| crystal | symmetry | system | functional | remark | result |
|---|---|---|---|---|---|
| AgNi₂Sc₃ | No. 123 | under biaxial strain of -2.4% in the (100) plane | DFT (PBEsol) | - | D(E) averaged from about 0.2 eV below to about 0.2 eV above EF 0.715 states/eV per atom; average in-plane normal stress (+ tensile, − compressive) -3.668 GPa |
| LiZrCoSi | F-43m | - | MACE-MPA-0+D3(BJ) (machine-learned potential) | - | polycrystalline longitudinal elastic wave velocity vl 7.551 km/s; speed of sound (shear waves, polycrystal) 4.298 km/s; θD^el 609.1 K |
| SiSbTe₃ | No. 8 | Cm-ordered, unlike-pair fraction 63% | vdW-DF-cx | doubtful: it includes the strain energy of another functional's geometry | formation energy per atom 0.0 eV atom⁻¹ |
| SnZnCu₂Se₂Te₂ | No. 1 | P1-ordered, unlike-pair fraction 50% | PET-OMat-S (machine-learned potential) | - | formation energy per atom -0.3 eV atom⁻¹ |
| Ni₃B₂ | No. 71 | +2% [001] uniaxial strain | r2SCAN meta-GGA | - | mean atomic volume 8 Å³ per atom |
| C₁₁H₁₅CuCl₂N₂O₂ | No. 1 | at a pressure of 2 GPa | rVV10 | doubtful: the cell isn't fully relaxed | min. optical phonon freq. at Γ (imag. as negative) 50.35 1/cm |
| TiMg₆Se₈ | No. 225 | - | DFT (PBEsol) | without LO-TO splitting | top zone-centre optical mode 319 1/cm |
| Cd₆BeS₇ | No. 146 | - | DFT (PBEsol) | - | CBM effective mass 0.15 m_0 |